According to PBEsol on HSE06 bands + spin-orbit coupling, 2H-MoTe2 (P63/mmc) (-2% biaxial strain in the (0001) plane) has a μ$_p$ at 300 K (isotropic average) of 173.5 cm² V⁻¹ s⁻¹, an average hole drift mobility in the plane of strain at 300 K of 203.7 cm² V⁻¹ s⁻¹ and an out-of-plane hole mobility at 300 K (normal to the strain plane) of 113.1 cm² V⁻¹ s⁻¹. At the HSE06 level, Mg$_2$NH (R$\bar{3}$m) shows a theoretical bandgap of 3.21 eV. At the HSEsol level, Nb$_4$ZnAlC$_2$ (P$\bar{6}$m2) shows a density of states N(E) averaged over approximately E$_F$ ± 0.2 eV of 0.360 states/eV per atom. At the r2SCAN+D3(BJ) level, TiPt$_2$S$_2$Se$_4$ (P3m1) (at 2 GPa) shows a density of states N(E) averaged over approximately E$_F$ ± 0.2 eV of 0.196 states/eV per atom. At the r2SCAN+rVV10 level, MoSTe (C2/m) (on the lattice of HfSTe) (remark: without LO-TO splitting) shows a highest-frequency Γ mode without LO–TO splitting of 271 cm-1. At the PBEsol level, CsLi$_2$F$_3$ (Immm) shows a theoretical min. direct gap of 7.370 eV. According to r2SCAN, Hf$_3$TiRh$_4$Bi$_4$ (P$\bar{4}$3m) has an enthalpy of formation of -0.70 eV per atom. At the PET-OMat-S (machine-learned potential) level, Mg5ZnO6 (P-3m1) (+2.25% biaxial strain in the (0001) plane) shows a strain energy of 10.61 meV per atom and a ⟨σ$_∥$⟩ (tension positive) of 7.487 GPa. According to MACE-MPA-0 (machine-learned potential), Pd$_2$Ag$_3$ (C2/m) (remark: without LO-TO splitting) has a highest-frequency Γ mode without LO–TO splitting of 158 cm-1. According to MACE-MPA-0 (machine-learned potential), TiCo$_3$Ga$_4$ (P4/mmm) has a second-order elastic constant C$_{44}$ of 103.5 GPa, a Poisson's ratio (Voigt–Reuss–Hill average) of 0.299, a longitudinal sound speed in the polycrystalline material of 5.566 km s⁻¹, a transverse wave speed c$_T$ in a polycrystalline solid of 2.981 km s⁻¹ and a Debye temperature (elastic) of 422.5 K. At the MACE-MPA-0 (machine-learned potential) level, Al$_2$ZrO$_5$ (Cmcm) (+1% biaxial strain in the (001) plane) shows a strain energy of 1.965 meV per atom and a ⟨σ$_∥$⟩ (tension positive) of 2.703 GPa. According to PBEsol, AgCu2Br4 (I-4) has a K$_0$ of 19 GPa. At the PET-MAD-S 1.6+D3(BJ) (machine-learned potential) level, Mg$_2$Cd$_2$SSe$_3$ (P3m1) shows a minimum optical phonon frequency ω$_{min}$ at the Γ point (imaginary modes negative) of 35.06 cm-1. At the r2SCAN level, Hf2SnSb3 (P-4m2) shows a minimum optical phonon frequency ω$_{min}$ at the Γ point (imaginary modes negative) of 60.02 cm-1. According to PBEsol, TiCuAl$_2$ (R3m) has a second-order elastic constant C$_{33}$ of 263.2 GPa, a second-order elastic constant C$_{44}$ of 53.00 GPa, an orientationally averaged unscreened plasma frequency of 3.702 eV, an intraband plasma energy for polarisation parallel to the basal plane of 4.367 eV, a free-carrier plasma energy in the c direction of 1.722 eV and a (ρλ)_avg over directions of 18.18 10⁻¹⁶ Ω m². At the r2SCAN+SOC level, LiNa$_2$SbSeS$_3$ (Cm) shows a theoretical min. direct gap of 2.039 eV.